Relaxed structures from a DFT study of these cases:
- tris(acetylacetonato)rhodium adsorbed on bare TiN(100)
- the reaction Rh(acac)3 → Rh(acac)2* + acac* (Rh(acac)3 = tris(acetylacetonato)rhodium) on bare TiN(100)

They can include metastable forms and reference structures, such as a clean host or a free molecule. Learned potentials proposed many of the starting structures, and made any amorphous part.

A slab (C15H21N80O6RhTi80), relaxed in r2SCAN+rVV10 with the first 80 atoms held:
203
Lattice="13.3585 0 0 0 13.3585 0 0 0 30" pbc="T T F"
N 0 0 6
N 6.679 0 6
Ti 4.676 0.668 6
Ti 11.355 0.668 6
N 2.672 1.336 6
N 9.351 1.336 6
Ti 0.668 2.004 6
Ti 7.347 2.004 6
N 5.343 2.672 6
N 12.023 2.672 6
Ti 3.34 3.34 6
Ti 10.019 3.34 6
N 1.336 4.008 6
N 8.015 4.008 6
Ti 6.011 4.676 6
Ti 12.691 4.676 6
N 4.008 5.343 6
N 10.687 5.343 6
Ti 2.004 6.011 6
Ti 8.683 6.011 6
N 0 6.679 6
N 6.679 6.679 6
Ti 4.676 7.347 6
Ti 11.355 7.347 6
N 2.672 8.015 6
N 9.351 8.015 6
Ti 0.668 8.683 6
Ti 7.347 8.683 6
N 5.343 9.351 6
N 12.023 9.351 6
Ti 3.34 10.019 6
Ti 10.019 10.019 6
N 1.336 10.687 6
N 8.015 10.687 6
Ti 6.011 11.355 6
Ti 12.691 11.355 6
N 4.008 12.023 6
N 10.687 12.023 6
Ti 2.004 12.691 6
Ti 8.683 12.691 6
Ti 0 0 8.112
Ti 6.679 0 8.112
N 4.676 0.668 8.112
N 11.355 0.668 8.112
Ti 2.672 1.336 8.112
Ti 9.351 1.336 8.112
N 0.668 2.004 8.112
N 7.347 2.004 8.112
Ti 5.343 2.672 8.112
Ti 12.023 2.672 8.112
N 3.34 3.34 8.112
N 10.019 3.34 8.112
Ti 1.336 4.008 8.112
Ti 8.015 4.008 8.112
N 6.011 4.676 8.112
N 12.691 4.676 8.112
Ti 4.008 5.343 8.112
Ti 10.687 5.343 8.112
N 2.004 6.011 8.112
N 8.683 6.011 8.112
Ti 0 6.679 8.112
Ti 6.679 6.679 8.112
N 4.676 7.347 8.112
N 11.355 7.347 8.112
Ti 2.672 8.015 8.112
Ti 9.351 8.015 8.112
N 0.668 8.683 8.112
N 7.347 8.683 8.112
Ti 5.343 9.351 8.112
Ti 12.023 9.351 8.112
N 3.34 10.019 8.112
N 10.019 10.019 8.112
Ti 1.336 10.687 8.112
Ti 8.015 10.687 8.112
N 6.011 11.355 8.112
N 12.691 11.355 8.112
Ti 4.008 12.023 8.112
Ti 10.687 12.023 8.112
N 2.004 12.691 8.112
N 8.683 12.691 8.112
Ti 11.361 0.621 10.238
Ti 4.659 0.665 10.233
N 2.664 1.331 10.234
N 9.353 1.33 10.242
Ti 0.661 1.984 10.228
Ti 7.339 2.006 10.225
N 5.338 2.67 10.237
N 12.017 2.659 10.247
Ti 3.339 3.344 10.229
Ti 10.018 3.343 10.225
N 1.331 4.004 10.234
N 8.015 4.007 10.235
Ti 6.013 4.673 10.224
Ti 12.687 4.677 10.229
N 4.008 5.345 10.235
N 10.688 5.35 10.238
Ti 2.003 6.014 10.219
Ti 8.685 6.013 10.231
N 6.683 6.684 10.238
N 13.356 6.69 10.24
Ti 4.675 7.344 10.223
Ti 11.346 7.371 10.234
N 2.668 8.019 10.237
N 9.357 8.023 10.248
Ti 0.662 8.716 10.235
Ti 7.376 8.696 10.225
N 5.344 9.349 10.232
Ti 3.321 10.031 10.217
Ti 10.037 10.051 10.22
N 8.021 10.685 10.236
Ti 6.021 11.351 10.219
N 4.002 12.024 10.224
Ti 1.975 12.671 10.241
Ti 8.702 12.662 10.216
N 6.68 13.357 10.239
N 12.028 9.356 10.278
N 1.328 10.689 10.279
Ti 12.682 11.359 10.254
N 10.694 12.024 10.279
N 13.355 13.354 10.277
Ti 6.668 0.007 12.227
Ti 2.671 1.345 12.234
Ti 9.344 1.333 12.226
Ti 5.34 2.671 12.234
Ti 12.02 2.683 12.236
Ti 1.333 4.019 12.223
Ti 8.014 4.008 12.233
Ti 4.008 5.343 12.233
Ti 10.68 5.341 12.233
Ti 6.681 6.678 12.231
Ti 13.356 6.677 12.23
Ti 2.675 8.009 12.228
Ti 5.351 9.337 12.214
N 10.036 10.017 12.203
Ti 4.021 12.017 12.226
N 0.664 2.028 12.339
N 11.362 7.333 12.333
Ti 9.347 8.027 12.305
N 3.361 10.001 12.317
N 12.714 11.358 12.338
N 2.027 12.702 12.326
N 8.642 12.727 12.288
N 4.673 0.672 12.393
N 11.324 0.657 12.37
N 7.343 2.004 12.385
N 3.334 3.345 12.39
N 10.016 3.337 12.388
N 6.01 4.674 12.388
N 12.688 4.675 12.394
N 2.004 6.013 12.385
N 8.683 6.016 12.398
N 4.676 7.344 12.388
N 0.67 8.672 12.377
N 7.329 8.674 12.358
Ti 12.03 9.347 12.434
Ti 7.979 10.676 12.364
N 6.014 11.349 12.382
Ti -0.001 13.356 12.434
Ti 1.359 10.689 12.46
Ti 10.662 11.976 12.67
O 9.781 11.572 14.347
O 0.058 0.112 14.406
O 11.514 9.317 14.434
O 1.537 10.767 14.445
C 8.713 10.641 14.494
H 3.82 12.376 14.47
H 4.209 10.635 14.589
H 2.554 0.62 14.718
H 1.873 2.259 14.815
H 11.321 6.747 14.839
C 10.367 8.671 14.782
C 9.129 9.262 14.784
Rh 11.541 11.248 15.124
C 3.74 11.475 15.102
H 8.331 8.639 15.181
H 7.352 12.165 15.205
C 1.926 1.287 15.317
C 0.543 0.696 15.43
C 10.615 7.34 15.429
C 2.29 11.17 15.399
C 7.724 11.183 15.513
H 9.691 6.775 15.562
H 6.866 10.513 15.61
H 4.307 11.7 16.004
O 11.186 12.998 16.117
H 2.4 1.429 16.287
H 11.075 7.5 16.41
O 12.948 10.743 16.51
H 8.191 11.297 16.501
C 13.186 0.864 16.605
C 1.873 11.325 16.71
C 11.85 0.449 16.816
C 0.574 11.069 17.208
H 0.29 1.45 17.389
H 2.62 11.631 17.431
H 11.023 2.139 17.869
C 11.121 1.057 17.991
H 10.133 0.611 18.084
C 0.37 11.134 18.703
H 11.684 0.89 18.913
H 12.669 11.253 18.923
H 0.939 11.953 19.145
H 0.717 10.206 19.166

A slab (C15H21N80O6RhTi80), relaxed in r2SCAN+rVV10 with the first 80 atoms held:
203
Lattice="13.3585 0 0 0 13.3585 0 0 0 30" pbc="T T F"
N 0 0 6
N 6.679 0 6
Ti 4.676 0.668 6
Ti 11.355 0.668 6
N 2.672 1.336 6
N 9.351 1.336 6
Ti 0.668 2.004 6
Ti 7.347 2.004 6
N 5.343 2.672 6
N 12.023 2.672 6
Ti 3.34 3.34 6
Ti 10.019 3.34 6
N 1.336 4.008 6
N 8.015 4.008 6
Ti 6.011 4.676 6
Ti 12.691 4.676 6
N 4.008 5.343 6
N 10.687 5.343 6
Ti 2.004 6.011 6
Ti 8.683 6.011 6
N 0 6.679 6
N 6.679 6.679 6
Ti 4.676 7.347 6
Ti 11.355 7.347 6
N 2.672 8.015 6
N 9.351 8.015 6
Ti 0.668 8.683 6
Ti 7.347 8.683 6
N 5.343 9.351 6
N 12.023 9.351 6
Ti 3.34 10.019 6
Ti 10.019 10.019 6
N 1.336 10.687 6
N 8.015 10.687 6
Ti 6.011 11.355 6
Ti 12.691 11.355 6
N 4.008 12.023 6
N 10.687 12.023 6
Ti 2.004 12.691 6
Ti 8.683 12.691 6
Ti 0 0 8.112
Ti 6.679 0 8.112
N 4.676 0.668 8.112
N 11.355 0.668 8.112
Ti 2.672 1.336 8.112
Ti 9.351 1.336 8.112
N 0.668 2.004 8.112
N 7.347 2.004 8.112
Ti 5.343 2.672 8.112
Ti 12.023 2.672 8.112
N 3.34 3.34 8.112
N 10.019 3.34 8.112
Ti 1.336 4.008 8.112
Ti 8.015 4.008 8.112
N 6.011 4.676 8.112
N 12.691 4.676 8.112
Ti 4.008 5.343 8.112
Ti 10.687 5.343 8.112
N 2.004 6.011 8.112
N 8.683 6.011 8.112
Ti 0 6.679 8.112
Ti 6.679 6.679 8.112
N 4.676 7.347 8.112
N 11.355 7.347 8.112
Ti 2.672 8.015 8.112
Ti 9.351 8.015 8.112
N 0.668 8.683 8.112
N 7.347 8.683 8.112
Ti 5.343 9.351 8.112
Ti 12.023 9.351 8.112
N 3.34 10.019 8.112
N 10.019 10.019 8.112
Ti 1.336 10.687 8.112
Ti 8.015 10.687 8.112
N 6.011 11.355 8.112
N 12.691 11.355 8.112
Ti 4.008 12.023 8.112
Ti 10.687 12.023 8.112
N 2.004 12.691 8.112
N 8.683 12.691 8.112
Ti 4.679 0.668 10.221
Ti 11.362 0.683 10.237
N 2.667 1.34 10.239
N 9.352 1.336 10.232
Ti 0.648 2.016 10.24
Ti 7.346 2.004 10.22
N 5.344 2.672 10.236
Ti 3.342 3.339 10.225
Ti 10.051 3.344 10.237
N 1.332 4.012 10.246
N 8.019 4.007 10.228
Ti 6.005 4.678 10.218
Ti 12.677 4.683 10.24
N 4.001 5.346 10.237
Ti 1.988 6.017 10.23
Ti 8.699 6.006 10.23
N 6.686 6.677 10.237
Ti 4.682 7.345 10.218
Ti 11.368 7.34 10.239
N 2.668 8.016 10.228
N 9.355 8.011 10.245
Ti 0.636 8.679 10.237
Ti 7.345 8.684 10.225
N 5.343 9.351 10.236
Ti 3.341 10.019 10.22
Ti 10.04 10.007 10.24
N 1.335 10.687 10.233
N 8.02 10.683 10.239
Ti 12.684 11.339 10.237
Ti 6.008 11.355 10.221
N 4.006 12.025 10.236
N 10.689 12.024 10.245
Ti 2.004 12.697 10.226
Ti 8.683 12.684 10.226
N 6.681 13.357 10.236
N 13.357 13.357 10.245
N 12.027 2.676 10.258
N 10.69 5.346 10.262
N 13.355 6.676 10.262
N 12.019 9.347 10.258
Ti 0.002 0 12.238
Ti 2.671 1.337 12.233
Ti 9.338 1.325 12.222
Ti 5.341 2.672 12.232
Ti 1.345 4.018 12.242
Ti 8.01 4.004 12.217
Ti 4.009 5.347 12.231
Ti 6.679 6.676 12.231
Ti 2.677 8.019 12.217
Ti 9.342 8.005 12.242
Ti 5.346 9.351 12.232
Ti 1.35 10.698 12.222
Ti 8.015 10.686 12.233
Ti 4.011 12.026 12.231
Ti 10.685 12.023 12.238
Ti 6.677 13.355 12.231
N 9.975 3.326 12.29
N 11.334 7.344 12.35
N 0.714 8.697 12.288
N 4.677 0.669 12.388
N 11.349 0.666 12.401
N 0.688 1.998 12.37
N 7.342 2 12.378
Ti 12.029 2.682 12.366
N 3.342 3.343 12.392
N 6.008 4.675 12.385
N 12.71 4.679 12.352
Ti 10.683 5.353 12.36
N 2.017 6.016 12.374
N 8.67 6.007 12.373
Ti 0.002 6.67 12.362
N 4.679 7.348 12.384
N 7.345 8.681 12.392
Ti 12.017 9.341 12.372
N 3.345 10.023 12.377
N 9.999 10.026 12.369
N 6.01 11.354 12.388
N 12.697 11.357 12.401
N 2.007 12.695 12.395
N 8.681 12.686 12.395
O 10.832 4.933 14.476
O 13.198 7.086 14.471
H 8.676 3.561 14.598
H 2.005 8.446 14.594
C 10.824 3.633 14.735
C 13.215 8.388 14.727
H 9.446 1.974 14.912
C 11.992 2.873 14.928
C 12.051 9.155 14.922
H 1.246 10.037 14.914
H 1.894 2.726 15.008
H 8.79 9.327 15
H 11.846 1.804 15.058
C 9.502 3.051 15.103
C 1.181 8.959 15.101
H 12.204 10.223 15.058
H 0.759 1.404 15.329
H 9.934 10.638 15.336
C 13.24 3.377 15.369
C 10.798 8.659 15.354
C 1.02 2.427 15.6
O 10.546 7.439 15.643
C 9.666 9.614 15.595
O 0.12 4.594 15.674
Rh 12.011 6.016 15.765
H 9.356 3.211 16.177
H 1.327 8.794 16.174
H 1.32 2.471 16.65
H 9.366 9.561 16.645
O 10.915 5.02 17.13
O 13.085 7.034 17.123
C 11.037 5.226 18.377
C 12.884 6.919 18.373
H 0.29 8.827 18.93
H 10.206 3.366 19.001
H 9.061 4.699 18.963
C 11.94 6.098 18.998
H 1.465 7.522 19.012
C 10.086 4.427 19.225
C 0.424 7.782 19.216
H 11.906 6.138 20.078
H 10.24 4.592 20.288
H 0.227 7.671 20.279

A slab (C15H21N80O6RhTi80), relaxed in r2SCAN+rVV10 with the first 80 atoms held:
203
Lattice="13.3585 0 0 0 13.3585 0 0 0 30" pbc="T T F"
N 0 0 6
N 6.679 0 6
Ti 4.676 0.668 6
Ti 11.355 0.668 6
N 2.672 1.336 6
N 9.351 1.336 6
Ti 0.668 2.004 6
Ti 7.347 2.004 6
N 5.343 2.672 6
N 12.023 2.672 6
Ti 3.34 3.34 6
Ti 10.019 3.34 6
N 1.336 4.008 6
N 8.015 4.008 6
Ti 6.011 4.676 6
Ti 12.691 4.676 6
N 4.008 5.343 6
N 10.687 5.343 6
Ti 2.004 6.011 6
Ti 8.683 6.011 6
N 0 6.679 6
N 6.679 6.679 6
Ti 4.676 7.347 6
Ti 11.355 7.347 6
N 2.672 8.015 6
N 9.351 8.015 6
Ti 0.668 8.683 6
Ti 7.347 8.683 6
N 5.343 9.351 6
N 12.023 9.351 6
Ti 3.34 10.019 6
Ti 10.019 10.019 6
N 1.336 10.687 6
N 8.015 10.687 6
Ti 6.011 11.355 6
Ti 12.691 11.355 6
N 4.008 12.023 6
N 10.687 12.023 6
Ti 2.004 12.691 6
Ti 8.683 12.691 6
Ti 0 0 8.112
Ti 6.679 0 8.112
N 4.676 0.668 8.112
N 11.355 0.668 8.112
Ti 2.672 1.336 8.112
Ti 9.351 1.336 8.112
N 0.668 2.004 8.112
N 7.347 2.004 8.112
Ti 5.343 2.672 8.112
Ti 12.023 2.672 8.112
N 3.34 3.34 8.112
N 10.019 3.34 8.112
Ti 1.336 4.008 8.112
Ti 8.015 4.008 8.112
N 6.011 4.676 8.112
N 12.691 4.676 8.112
Ti 4.008 5.343 8.112
Ti 10.687 5.343 8.112
N 2.004 6.011 8.112
N 8.683 6.011 8.112
Ti 0 6.679 8.112
Ti 6.679 6.679 8.112
N 4.676 7.347 8.112
N 11.355 7.347 8.112
Ti 2.672 8.015 8.112
Ti 9.351 8.015 8.112
N 0.668 8.683 8.112
N 7.347 8.683 8.112
Ti 5.343 9.351 8.112
Ti 12.023 9.351 8.112
N 3.34 10.019 8.112
N 10.019 10.019 8.112
Ti 1.336 10.687 8.112
Ti 8.015 10.687 8.112
N 6.011 11.355 8.112
N 12.691 11.355 8.112
Ti 4.008 12.023 8.112
Ti 10.687 12.023 8.112
N 2.004 12.691 8.112
N 8.683 12.691 8.112
N 0.006 -0.001 10.241
Ti 4.675 0.668 10.246
Ti 11.356 0.668 10.228
N 9.345 1.337 10.24
Ti 0.683 1.995 10.234
Ti 7.321 1.993 10.221
N 12.025 2.669 10.238
Ti 3.353 3.315 10.229
Ti 10.015 3.338 10.227
N 1.34 4.003 10.241
N 8.012 4.005 10.24
Ti 6.008 4.66 10.226
Ti 12.687 4.675 10.227
N 4.006 5.337 10.24
N 10.685 5.342 10.238
Ti 2.003 6.008 10.223
Ti 8.684 6.015 10.227
N 0 6.677 10.237
N 6.679 6.677 10.237
Ti 4.676 7.347 10.227
Ti 11.355 7.347 10.226
N 2.672 8.017 10.237
N 9.352 8.018 10.237
Ti 0.667 8.68 10.228
Ti 7.349 8.687 10.222
N 5.344 9.357 10.24
N 12.025 9.352 10.239
Ti 3.342 10.034 10.225
Ti 10.022 10.02 10.227
N 1.339 10.689 10.24
N 8.011 10.692 10.241
Ti 5.999 11.38 10.23
Ti 12.697 11.357 10.229
N 10.685 12.025 10.239
Ti 2.029 12.702 10.215
Ti 8.666 12.699 10.235
N 6.671 0 10.265
N 2.679 1.336 10.265
N 5.339 2.671 10.266
N 4.012 12.023 10.266
Ti 9.347 1.339 12.238
Ti 12.016 2.67 12.232
Ti 1.337 4.006 12.233
Ti 8.02 4.007 12.239
Ti 4.009 5.346 12.232
Ti 10.685 5.343 12.236
Ti -0.001 6.679 12.235
Ti 6.684 6.684 12.229
Ti 2.668 8.011 12.229
Ti 9.353 8.016 12.235
Ti 5.342 9.349 12.232
Ti 12.025 9.351 12.236
Ti 1.332 10.69 12.245
Ti 8.014 10.688 12.233
Ti 10.694 12.025 12.232
Ti 0.008 13.354 12.244
N 4.673 0.668 12.317
N 7.353 2.014 12.286
N 6.017 4.696 12.346
N 3.337 9.997 12.342
N 2.001 12.682 12.263
Ti 6.669 0.009 12.392
N 11.355 0.668 12.397
Ti 2.679 1.325 12.4
N 0.662 2.01 12.356
Ti 5.343 2.678 12.402
N 10.018 3.34 12.389
N 3.329 3.351 12.353
N 12.69 4.674 12.391
N 2.003 6.009 12.387
N 8.683 6.014 12.393
N 4.676 7.347 12.394
N 11.355 7.347 12.391
N 0.669 8.681 12.394
N 7.348 8.685 12.387
N 10.02 10.021 12.392
N 6.018 11.342 12.358
N 12.691 11.354 12.388
Ti 4.002 12.014 12.402
N 8.688 12.686 12.36
O 6.505 0.26 14.481
O 2.798 1.056 14.47
O 5.452 2.76 14.452
O 3.824 11.953 14.452
H 0.497 2.23 14.816
H 8.829 12.514 14.787
C 1.717 0.477 14.957
C 7.548 0.854 15.014
C 2.71 11.572 14.997
C 6.522 3.106 15.077
H 6.085 5.197 15.085
H 3.205 9.491 15.065
C 1.628 12.453 15.16
C 7.598 2.228 15.274
C 0.653 1.386 15.49
C 8.656 13.325 15.496
H 13.065 0.865 15.648
H 9.585 0.516 15.66
Rh 4.639 0.569 15.688
C 2.73 10.247 15.697
H 0.742 12.079 15.66
H 8.462 2.6 15.812
C 6.494 4.441 15.761
H 1.734 9.915 15.989
H 7.476 4.75 16.118
H 1.002 1.787 16.447
H 8.336 12.877 16.441
H 5.814 4.375 16.618
H 3.344 10.343 16.601
O 6.028 0.192 17.045
O 3.232 0.83 17.047
C 5.821 0.141 18.301
C 3.4 0.697 18.303
H 1.351 0.306 18.754
H 7.399 12.166 18.84
C 4.598 0.365 18.941
H 7.84 0.509 18.891
H 1.837 1.979 18.997
C 2.16 0.942 19.12
C 7.039 13.16 19.116
H 4.581 0.286 20.019
H 2.321 0.747 20.178
H 6.836 13.177 20.185

A slab (C15H21N80O6RhTi80), relaxed in r2SCAN+rVV10 with the first 80 atoms held:
203
Lattice="13.3585 0 0 0 13.3585 0 0 0 30" pbc="T T F"
N 0 0 6
N 6.679 0 6
Ti 4.676 0.668 6
Ti 11.355 0.668 6
N 2.672 1.336 6
N 9.351 1.336 6
Ti 0.668 2.004 6
Ti 7.347 2.004 6
N 5.343 2.672 6
N 12.023 2.672 6
Ti 3.34 3.34 6
Ti 10.019 3.34 6
N 1.336 4.008 6
N 8.015 4.008 6
Ti 6.011 4.676 6
Ti 12.691 4.676 6
N 4.008 5.343 6
N 10.687 5.343 6
Ti 2.004 6.011 6
Ti 8.683 6.011 6
N 0 6.679 6
N 6.679 6.679 6
Ti 4.676 7.347 6
Ti 11.355 7.347 6
N 2.672 8.015 6
N 9.351 8.015 6
Ti 0.668 8.683 6
Ti 7.347 8.683 6
N 5.343 9.351 6
N 12.023 9.351 6
Ti 3.34 10.019 6
Ti 10.019 10.019 6
N 1.336 10.687 6
N 8.015 10.687 6
Ti 6.011 11.355 6
Ti 12.691 11.355 6
N 4.008 12.023 6
N 10.687 12.023 6
Ti 2.004 12.691 6
Ti 8.683 12.691 6
Ti 0 0 8.112
Ti 6.679 0 8.112
N 4.676 0.668 8.112
N 11.355 0.668 8.112
Ti 2.672 1.336 8.112
Ti 9.351 1.336 8.112
N 0.668 2.004 8.112
N 7.347 2.004 8.112
Ti 5.343 2.672 8.112
Ti 12.023 2.672 8.112
N 3.34 3.34 8.112
N 10.019 3.34 8.112
Ti 1.336 4.008 8.112
Ti 8.015 4.008 8.112
N 6.011 4.676 8.112
N 12.691 4.676 8.112
Ti 4.008 5.343 8.112
Ti 10.687 5.343 8.112
N 2.004 6.011 8.112
N 8.683 6.011 8.112
Ti 0 6.679 8.112
Ti 6.679 6.679 8.112
N 4.676 7.347 8.112
N 11.355 7.347 8.112
Ti 2.672 8.015 8.112
Ti 9.351 8.015 8.112
N 0.668 8.683 8.112
N 7.347 8.683 8.112
Ti 5.343 9.351 8.112
Ti 12.023 9.351 8.112
N 3.34 10.019 8.112
N 10.019 10.019 8.112
Ti 1.336 10.687 8.112
Ti 8.015 10.687 8.112
N 6.011 11.355 8.112
N 12.691 11.355 8.112
Ti 4.008 12.023 8.112
Ti 10.687 12.023 8.112
N 2.004 12.691 8.112
N 8.683 12.691 8.112
Ti 4.674 0.659 10.225
Ti 11.378 0.655 10.222
N 9.349 1.336 10.233
Ti 0.673 1.978 10.231
Ti 7.315 1.993 10.234
N 5.341 2.671 10.247
N 12.026 2.669 10.24
Ti 3.352 3.311 10.244
Ti 10.019 3.341 10.224
N 1.34 3.999 10.241
N 8.013 4.004 10.238
Ti 6.01 4.671 10.23
Ti 12.691 4.677 10.221
N 4.007 5.339 10.242
N 10.687 5.342 10.235
Ti 2.005 6.013 10.224
Ti 8.684 6.016 10.222
N 0.002 6.677 10.236
N 6.678 6.681 10.237
Ti 11.356 7.341 10.223
Ti 4.676 7.356 10.232
N 2.674 8.02 10.239
N 9.352 8.019 10.237
Ti 0.67 8.679 10.226
Ti 7.342 8.687 10.226
N 5.345 9.359 10.229
N 12.027 9.354 10.237
Ti 3.349 10.03 10.227
Ti 10.025 10.024 10.228
N 1.338 10.692 10.246
N 8.014 10.69 10.236
Ti 6.003 11.376 10.24
Ti 12.694 11.377 10.227
N 10.685 12.024 10.228
Ti 2.002 12.713 10.244
Ti 8.677 12.694 10.226
N 6.677 0 10.263
N 2.675 1.333 10.27
N 4 12.023 10.266
N 0.005 13.357 10.272
Ti 9.34 1.342 12.215
Ti 12.02 2.676 12.232
Ti 1.34 4.006 12.231
Ti 8.028 4.022 12.228
Ti 10.688 5.345 12.233
Ti 4.006 5.356 12.234
Ti 0.001 6.673 12.234
Ti 6.683 6.678 12.233
Ti 2.666 8.019 12.236
Ti 9.351 8.016 12.233
Ti 12.025 9.338 12.225
Ti 5.35 9.35 12.241
Ti 1.334 10.694 12.245
Ti 8.025 10.69 12.227
Ti 10.691 12.017 12.236
N 4.687 0.66 12.255
N 11.331 0.682 12.329
N 7.373 2.017 12.33
Ti 5.361 2.694 12.317
N 3.331 3.363 12.338
N 3.335 10.005 12.339
N 12.685 11.329 12.344
Ti 2.672 1.314 12.387
N 0.669 2.015 12.363
N 10.019 3.342 12.388
N 6.015 4.685 12.395
N 12.692 4.674 12.387
N 2.004 6.011 12.392
N 8.686 6.016 12.391
N 4.676 7.348 12.395
N 11.357 7.345 12.39
N 0.667 8.679 12.389
N 7.356 8.685 12.384
N 10.022 10.014 12.387
N 6.02 11.351 12.355
Ti 4.006 12.008 12.361
N 1.989 12.678 12.355
N 8.687 12.691 12.364
Ti 6.659 13.336 12.392
Ti 13.341 13.354 12.436
O 13.122 -0.001 14.417
O 6.416 0.235 14.415
O 3.24 1.333 14.389
H 10.367 12.815 14.483
H 5.149 8.975 14.556
H 5.958 10.598 14.577
O 3.803 11.822 14.629
H 11.423 11.378 14.671
H 8.575 1.498 14.841
C 6.44 1.42 14.88
C 3.963 2.288 14.905
H 2.332 3.657 14.855
C 5.373 2.36 14.955
C 5.232 9.952 15.064
C 11.093 12.311 15.139
C 3.897 10.639 15.164
H 5.7 3.297 15.393
Rh 2.419 13.096 15.411
C 12.293 13.193 15.373
C 7.753 1.85 15.475
C 3.186 3.418 15.5
H 7.837 2.927 15.621
H 3.79 4.311 15.666
C 2.874 9.953 15.803
H 13.254 9.294 15.871
H 3.084 8.918 16.052
H 5.602 9.706 16.062
H 10.566 12.069 16.061
C 1.638 10.463 16.245
O 1.356 11.697 16.31
H 7.877 1.356 16.444
H 2.759 3.078 16.448
O 1.374 1.129 16.461
C 12.453 0.438 16.612
C 0.564 9.521 16.71
C 0.244 1.142 17.026
H 0.974 8.576 17.066
H 11.636 0.359 17.317
H 13.328 9.992 17.492
H 0.488 3.003 18.035
C 0.165 1.987 18.272
H 12.519 2.022 18.691
H 0.858 1.597 19.022
